Heusler TiAlRu2 (Fm-3m)
functional: GGA-PBE
average volume per atom: 14.1 Å3/atom

monoclinic Ni3IrGeSi3 (Pm, no. 6)
functional: PET-OMat-S (machine-learned potential)
frequency of the lowest Γ-point optical mode (negative values denote imaginary frequencies): 115.3 cm^-1

rhombohedral TaAuN2 (R-3m, no. 166)
functional: r²SCAN
mass density: 12.57 g/cm^3
⟨d_NN⟩: 2.074 angstrom
unit cell dimension a: 3.151 angstrom
unit-cell edge length c: 18.70 angstrom
average distance from the Au site to its 2 nearest neighbors: 2.065 angstrom

orthorhombic CuAgO4 (Imma, no. 74)
functional: LDA
calculated bandgap: 0.00 eV

tetragonal TaSbO5 (I4mm, no. 107)
functional: LDA
average volume per atom: 18.3 Å3/atom

AlB5N3P3 (Amm2), at 6 GPa
functional: PBE+D3(BJ)
average volume per atom: 10.7 Å3/atom

rhombohedral ordered Ga0.5Al0.125In0.375As (R3m, no. 160)
functional: LDA
remark: doubtful: the k-mesh, or the interpolation on it, may be too coarse
bulk modulus B_0: 63 GPa

Mo2F5 (C2/c)
functional: GGA-PBE
remark: not the ground state; doubtful: the run may have ended in a false, metastable or unconverged electronic or spin state
highest spin moment of any atom: 2.035 μB

TaRu3 (Pm-3m), +1.5% uniaxial strain along [110]
functional: PET-OMat-S (machine-learned potential)
energy difference ΔE with respect to the unstrained lattice: 2.994 meV per atom
σ (uniaxial, tension positive): 4.230 GPa

wurtzite AlP (P63mc), +3% uniaxial strain along [1-100]
functional: GFN1-xTB (tight binding)
energy difference ΔE with respect to the unstrained lattice: 5.904 meV per atom
σ (uniaxial, tension positive): 2.900 GPa

tetragonal InCuAu2 (P4/mmm, no. 123)
functional: GGA-PBE
calculated bandgap: 0.00 eV

cubic ordered InSb0.25As0.75 (P-43m, no. 215)
functional: PBEsol+D3(BJ)
Vickers hardness (empirical model): 3.518 GPa
polycrystalline longitudinal sound velocity: 3.881 km/s
v_t (polycrystal): 2.006 km/s
θ_D^el: 217.9 K